First-principles data

| Formula | System | Theory | Remark | In 1s binding energy shift in the initial-state approximation, relative to the In mean in the pristine film [eV] | Initial-state In 1s core-level binding energy shift relative to the same atom in the defect-free structure [eV] |
|---|---|---|---|---|---|
| amorphous phase of InGaZnO4 (270 K/ps quench) | In atom (bonded to 5 O; 3.62 Å from the defect) at an O vacancy holding two H (charge 0; as two H on metals; the missing O was bonded to 2 Ga and 1 Zn; nearest metals Zn at 1.8 Å, Ga at 2.0 Å, Ga at 2.2 Å, In at 3.6 Å and Zn at 3.7 Å) | DFT (r2SCAN) | not checked against measurements; a learned potential made the glass; includes a lasting rearrangement of the glass; with the core hole its sign may differ | -0.05 | -0.37 |